Computed values

Formula & System & Theory & Mean length of its Cl–Hf bonds with the surface prior to the kick [Å] & QTAIM charge of the kicked Cl atom prior to the kick [e] & Average Bader charge on the bonded Hf neighbours prior to recoil [e] \\
\hline
aminated monoclinic HfO2(001), with 3.8 bridging NH2 and 3.8 bridging OH per nm², then modified (added HCl: 1.9 per nm²) & recoil ejection of Cl from the surface, Cl recoil perpendicular to and away from the surface, site 0.96 Å below the outermost atom, 2 Cl–Hf surface bonds, cell area 1.06 nm², 0 K & r²SCAN & 2.70 & -0.72 & 2.60 \\